DFT results

ScSe3 in Cmcm by optB86b-vdW => mass density 5.54 g/cm^3, E_hull (compound itself excluded from the hull) 34 meV per atom, electronic density of states at the Fermi level N(EF) 0.19 per eV per atom
Hf5N4 in R-3m by r²SCAN => elongation of the Wulff shape 1.05, degree of flatness of the equilibrium particle shape 1, proportion of the equilibrium particle surface occupied by the dominant facet type 58.5 %, average surface energy of the equilibrium crystal shape 1.69 J/m², formation energy at a particle size of 5 nm -1.489 eV atom⁻¹, particle sphericity from the Wulff construction 0.85
Ca16ScAl23O52 in I-4 by r²SCAN => mean atomic volume 15 Å^3/atom
PrSbO4 in P21/c, H_i center by r2SCAN+rVV10, against HSE06's band edges (remark: 4f levels left out) => ionisation energy of the defect's deepest level with respect to the closer band edge 0.56 eV, donor ionization energy ΔED from the conduction band edge 0.56 eV, E_f(H_i⁺, EF = E_VBM) -2.42 eV